First-principles data

Sn2HfGeO8 (Cmm2) by PBEsol → incompressibility 207 GPa
ordered Mg0.25Zn0.75O (P-4m2), +2% biaxial strain parallel to (001) by PBEsol → E(ε) − E(0) 2.553 meV/atom, mean biaxial stress (tension positive) 1.724 GPa
GaTi4GeN2 (P-6m2) by PBEsol → incompressibility 178 GPa
MgCu2SiS3Se (Cm) by r2SCAN+SOC → computed smallest direct gap 1.881 eV
LaGa2Sb (P4/mmm) by MACE-MPA-0 (machine-learned potential) (remark: without LO-TO splitting) → highest-frequency Γ mode without LO–TO splitting 121 cm⁻¹
Ga4NP2As (R3m), under 6 GPa by GFN1-xTB (tight binding) → average volume per atom 19 A^3/atom
AlB3As4 (R3m), under 10 GPa by HSE06 (remark: doubtful) → computed VBM–CBM gap 0.4 eV
RuNb3 (P4/mmm) by OFR2 → average volume per atom 17 A^3/atom
NbMnRu2 (P4/mmm) by RPA@PBEsol (remark: doubtful: it includes the strain energy of another functional's geometry) → E_form -0.3 eV atom⁻¹
SrCa2Al2As4 (C2/m) by HSE06 (remark: doubtful) → directionally averaged hole effective mass (harmonic mean) 0.534 m_0
Ta4C3O (Pm-3m) by SevenNet-0 (machine-learned potential) → average volume per atom 11 A^3/atom
Ir2Mo5Nb (P-4m2) by MACE-MPA-0 (machine-learned potential) → C44 63.70 GPa, Poisson's ratio (Voigt–Reuss–Hill average) 0.340, longitudinal acoustic velocity (polycrystalline average) 5.137 km s⁻¹, aggregate shear-wave velocity VS 2.532 km s⁻¹, elastic Debye temperature θD 338.7 K